DFT results

Q: What does r2SCAN+rVV10 give for the reaction Zn-O + H2S → Zn-SH + H-O of one molecule with one Zn-O bond in vitreous InGaZnO₄ (at one 1.97 Å bond picked for a low transition state and for a low product, with the attacked Zn bonded to 4 O, and the leaving O to 2 Zn and 2 In at angles of 84°, 113° and 166° to the bond, in the product) (remark: a learned potential made the glass; other bonds change too; the attacked bond doesn't fully break)?
A: The partial charge of the attacked zinc from Bader analysis is 1.29 e, the Bader charge of the leaving oxygen is -1.32 e, the Bader charge of the sulfur from the molecule is -0.49 e and the QTAIM charge of the transferred H atom is 0.63 e.